- attack of aqueous OH⁻ on the SiGe cluster model Si(OH)3-Si(SiH3)2GeH3 with cleavage of the Si–Si bond, with 3 extra explicit water molecules and 1 M etchant, via an associative route: LC-ωPBE-D3(BJ)/SMD//B3LYP-D4 (remark: this method missed its lab check; in ωB97M-V/SMD it lies below a neighboring minimum, so is no barrier from that side) free energy of the second transition state (Si–Si bond breaking) with respect to the isolated reactants at 25 °C 24.9 kJ/mol
- tetragonal Ru2Al3 in I4/mmm, no. 139, Ar at a vacancy trap on the Ru sublattice, Ar adjacent to 9 Al and 5 Ru, E_f(vacancy) included, reference states: Ar gas for the solute, pure Ru for the removed atom: r2SCAN+rVV10 on rescaled r2SCAN geometries (remark: not checked against measurements) heat of solution without zero-point correction 8.69 eV, solution energy including r2SCAN zero-point energy 8.72 eV